{"compound": "samarium oxide fluoride", "space_group": "Pnma", "method": "HSE12", "total magnetic moment per atom [μB per atom]": 1.67}
{"compound": "Al2B2P3Sb", "space_group": "R3m", "system": "neutral P-on-Al antisite (3-fold site), 32-atom host supercell, chemical potentials taken from the elemental phases", "method": "HSE06", "remark": "doubtful: it includes the strain energy of another functional's geometry", "ΔEf [eV]": 2.96}
{"compound": "BiVO3(100)", "space_group": "Pnma", "system": "8.4 Å thin film", "method": "r2SCAN", "total magnetic moment per atom [μB per atom]": 0.40}
{"compound": "InPt2MgBa", "space_group": "I-4m2", "method": "HSE06", "second-order elastic constant C33 [GPa]": 121.2, "second-order elastic constant C44 [GPa]": 25.50, "Poisson's ratio from the Hill-averaged bulk and shear moduli": 0.359}
{"compound": "BaCaSb", "space_group": "P4/nmm", "method": "PBEsol", "cell volume per atom [Å³ per atom]": 35.6}
{"compound": "Pb5GeSe6", "space_group": "P-62m", "method": "PET-OMat-S (machine-learned potential)", "bulk modulus K [GPa]": 45}
{"compound": "Si7C3", "space_group": "Cm", "system": "Sb substitutional on Si (site 4 of 7), 1/21 substitution", "method": "r2SCAN", "substitutional energy [eV]": 1.59}
{"compound": "rocksalt thorium(IV) carbide", "method": "rMS-RPBEl", "remark": "doubtful: it includes the strain energy of another functional's geometry", "E_form [eV/atom]": -0.30, "experimental value": "formation enthalpy = -29.6 kcal/mol, or -0.642 eV/atom (298.15 K, combustion calorimetry)"}
{"compound": "ZnCd2S2Se", "space_group": "P3m1", "system": "neutral F in an interstitial position, 24-atom simulation cell", "method": "PBEsol", "remark": "doubtful: the moment doesn't fit the electron count, so bands are partly filled on this k-mesh", "total magnetic moment per cell [μB]": 0.549, "largest atomic spin magnetic moment [μB]": 0.059}
{"compound": "PdV", "space_group": "Pnma", "method": "r2SCAN", "cell volume per atom [Å³ per atom]": 13.9}
{"compound": "Bi2Sn4Cu5Au", "space_group": "P3m1", "system": "neutral Sn vacancy (site 3 of 4), 36-atom simulation cell", "method": "r2SCAN", "density of states within about 0.4 eV of the Fermi energy [states/eV per atom]": 0.365}
{"compound": "Hf2Sb", "space_group": "I4/mmm", "system": "(001) surface, 4.7 Å film", "method": "LDA", "remark": "doubtful: it includes the strain energy of another functional's geometry", "γ_surf [J m⁻²]": 2.44}
{"compound": "L21 FeCo2Si", "system": "Hf substitutional on Fe, 1/8 substitution", "method": "PBEsol", "unit cell dimension a [Å]": 5.594, "average distance from the dopant site to its 8 nearest neighbors [Å]": 2.507, "atomic volume change ΔΩ/Ω0 [%]": 2.388}
{"compound": "Hf3S2Te4", "space_group": "P3m1", "system": "I substitutional on Te (site 1 of 4), 1/16 substitution", "method": "LDA", "density of states within about 0.4 eV of the Fermi energy [states/eV per atom]": 0.286}
{"compound": "PtAs(10-10)", "space_group": "P63/mmc", "system": "13.4 Å thin film", "method": "HSE06", "vacuum work function [eV]": 4.91}
{"compound": "InPS2Se2", "space_group": "C2", "method": "HSE06", "calculated lowest direct bandgap [eV]": 2.964}
{"compound": "ordered In0.8Al0.2P0.4As0.6", "space_group": "Imm2", "system": "Si substitutional on P (next to 4 In), 1/6 substitution", "method": "r2SCAN", "calculated largest Eg near the Fermi energy [eV]": 0.747, "calculated ε(lowest unoccupied) − ε(highest occupied) [eV]": 0.000}
{"compound": "RuKO3(10-11)", "space_group": "R-3m", "system": "4.5 Å thin film", "method": "HSE06", "calculated E_gap [eV]": 0.00}
{"compound": "AlMoTaTi", "space_group": "P4mm", "method": "MS1", "density of states within about 0.4 eV of the Fermi energy [states/eV per atom]": 0.538}
{"compound": "ordered Hf0.5Zr0.5MoSi", "space_group": "Pmn21", "method": "r2SCAN", "cell volume per atom [Å³ per atom]": 16.7}
{"compound": "GaZnFe4(110)", "space_group": "C2/m", "system": "14.0 Å thin film", "method": "HSE06", "remark": "doubtful: the result may have an error that comes from the set-up or the analysis", "largest atomic spin magnetic moment [μB]": 3.077}
{"compound": "CuNiCo(100)", "space_group": "P4/nmm", "system": "6.2 Å thin film", "method": "SCAN+rVV10", "calculated E_gap [eV]": 0.00}
{"compound": "D022 TaAl3", "space_group": "I4/mmm", "system": "Be substituting for Al (site 1 of 2), 16.7% Be", "method": "vdW-DF3-opt2", "density of states within about 0.4 eV of the Fermi energy [states/eV per atom]": 0.283}
{"compound": "ferroelectric lithium metaniobate", "space_group": "R3c", "system": "Te substitutional on Li, 1/8 substitution", "method": "r2SCAN", "unit cell dimension a [Å]": 5.255, "lattice constant c [Å]": 13.92, "average distance from the dopant site to its 6 nearest neighbors [Å]": 2.152, "atomic volume change ΔΩ/Ω0 [%]": 4.854}